Computed values

[r2SCAN+rVV10] clean (111) surface of copper, Sb atom (bonded to 3 C, and to 3 Cu of the surface) of intact adsorbed SbMe3, adsorbate coverage of 1.14 per nm²: r(Sb-C) = 2.15 Å, shortest Sb–Cu bond length to the surface = 2.72 Å, max. Sb-Cu bond length (adsorbate-substrate) = 2.76 Å, height above the topmost non-hydrogen atom of the adsorbate-free surface = 2.3 Å